Calculated properties

DFT (PBEsol) gives thortveitite-type Mg2As2O7 (110) (5.1 Å film) a mean distance to the nearest neighbour of 1.757 Å, a distance between the film's outermost nuclei of 4.267 Å and a shortest distance between two atoms of 1.687 Å.
DFT (PBEsol) predicts that a (10-10) surface slab of MgO (about 12 Å thick, with Zn for the outermost Mg) has a mean distance to the nearest neighbour of 1.992 Å, a height between the outermost atoms of 10.01 Å and a distance from a replaced site to the nearest atom of the rest of the film of 1.969 Å.
DFT (PBE) predicts that NiTiSi (100) in P4/nmm, No. 129 (7.2 Å film) has a mean distance to the nearest neighbour of 2.402 Å, a distance between the film's outermost nuclei of 5.641 Å and a shortest distance between two atoms of 2.315 Å.
r2SCAN meta-GGA predicts that the (010) surface of Ti3MoN2 in Imm2 (8.3 Å film) has a mean distance to the nearest neighbour of 2.021 Å, a distance between the film's outermost nuclei of 6.502 Å and a shortest distance between two atoms of 1.958 Å.
DFT (PBEsol) gives the (100) surface of Y2O2Te in I4/mmm (7.8 Å film) a mean distance to the nearest neighbour of 2.320 Å, a distance between the film's outermost nuclei of 5.974 Å and a shortest distance between two atoms of 2.079 Å.
DFT (PBE) predicts that a sheet of Ge4H (with F for the outermost H) has a mean distance to the nearest neighbour of 2.195 Å, a height between the outermost atoms of 14.16 Å and a distance from a replaced site to the nearest atom of the rest of the film of 1.763 Å.
DFT (PBE) predicts that ZnCdMgTe3 (11-20) in P3m1, No. 156 (9.1 Å film) has a mean distance to the nearest neighbour of 2.719 Å, a distance between the film's outermost nuclei of 7.583 Å and a shortest distance between two atoms of 2.616 Å.
DFT (PBE) predicts that AlGaInBSb4 (010) in Cm, No. 8 (4.3 Å film) has a mean distance to the nearest neighbour of 2.455 Å, a distance between the film's outermost nuclei of 3.865 Å and a shortest distance between two atoms of 2.210 Å.
DFT (PBEsol) predicts that the (11-20) surface of In5P4Sb in R3m (6.4 Å film) has a mean distance to the nearest neighbour of 2.562 Å, a distance between the film's outermost nuclei of 5.284 Å and a shortest distance between two atoms of 2.513 Å.
DFT (PBEsol) predicts that a nanosheet of Ga2InSe3 has a mean distance to the nearest neighbour of 2.487 Å, a height between the outermost atoms of 5.444 Å, a lattice constant a of 3.820 Å, a lattice constant b of 22.97 Å, a mean distance from Ga to its 4 nearest neighbours of 2.492 Å and a mean distance from In to its 4 nearest neighbours of 2.623 Å.
DFT (PBE) gives Al2GaTi3 (001) in P2/m, No. 10 (20.8 Å film) a mean distance to the nearest neighbour of 2.787 Å, a distance between the film's outermost nuclei of 18.75 Å and a shortest distance between two atoms of 2.758 Å.
PBE+D3(BJ) gives a nanosheet of Sb4Ga2Se6Te3 in Cm, No. 8 (1 layer) a mean distance to the nearest neighbour of 2.670 Å, a height between the outermost atoms of 7.384 Å, a lattice constant a of 4.056 Å and a lattice constant b of 20.62 Å.
DFT (PBEsol) predicts that SiSn (11-20) in P63/mmc, No. 194 (3.8 Å film) has a mean distance to the nearest neighbour of 2.727 Å, a distance between the film's outermost nuclei of 2.556 Å and a shortest distance between two atoms of 2.727 Å.
PBE+D3(BJ) gives a sheet of TaSeTe in R3m (4 layers) a mean distance to the nearest neighbour of 2.660 Å, a height between the outermost atoms of 23.12 Å and a mean spacing of the layers of 6.533 Å.
DFT (PBE) gives a (001) surface slab of AlSc2N3 (about 13 Å thick, with Y for the outermost Sc) a mean distance to the nearest neighbour of 2.105 Å, a height between the outermost atoms of 11.09 Å and a distance from a replaced site to the nearest atom of the rest of the film of 2.224 Å.
DFT (PBEsol) gives the (11-20) surface of Al5PAs4 in R3m (8.0 Å film) a mean distance to the nearest neighbour of 2.409 Å, a distance between the film's outermost nuclei of 6.555 Å and a shortest distance between two atoms of 2.326 Å.
DFT (PBEsol) gives Ru2Ti (001) in I41/amd, No. 141 (11.7 Å film) a mean distance to the nearest neighbour of 2.618 Å, a distance between the film's outermost nuclei of 9.737 Å and a shortest distance between two atoms of 2.573 Å.
DFT (PBE) gives a sheet of SnGeS2TeSe a mean distance to the nearest neighbour of 2.575 Å, a height between the outermost atoms of 3.970 Å, a lattice constant a of 3.657 Å, a lattice constant b of 12.98 Å, a mean distance from Se to its 3 nearest neighbours of 2.608 Å and a mean distance from Te to its 3 nearest neighbours of 2.922 Å.
r2SCAN meta-GGA gives Al2GaN3 (11-20) in P-3m1, No. 164 (8.7 Å film) a mean distance to the nearest neighbour of 1.947 Å, a distance between the film's outermost nuclei of 7.223 Å and a shortest distance between two atoms of 1.896 Å.
DFT (PBEsol) gives the (11-20) surface of TaNbCN in R-3m (4.7 Å film) a mean distance to the nearest neighbour of 2.138 Å, a distance between the film's outermost nuclei of 3.183 Å and a shortest distance between two atoms of 2.076 Å.
r2SCAN meta-GGA gives the (001) surface of Ti2VN3 in I4/mmm (18.8 Å film) a mean distance to the nearest neighbour of 2.046 Å, a distance between the film's outermost nuclei of 16.96 Å and a shortest distance between two atoms of 1.940 Å.
DFT (PBEsol) gives baddeleyite-type TaNO (010) (7.5 Å film) a mean distance to the nearest neighbour of 1.966 Å, a distance between the film's outermost nuclei of 6.487 Å and a shortest distance between two atoms of 1.890 Å.
DFT (PBEsol) gives the (001) surface of CaBi2 in Cmcm (4.5 Å film) a mean distance to the nearest neighbour of 3.066 Å, a distance between the film's outermost nuclei of 2.579 Å and a shortest distance between two atoms of 2.961 Å.
DFT (PBEsol) gives PtZrSi (110) in F-43m, No. 216 (4.3 Å film) a mean distance to the nearest neighbour of 2.466 Å, a distance between the film's outermost nuclei of 2.386 Å and a shortest distance between two atoms of 2.421 Å.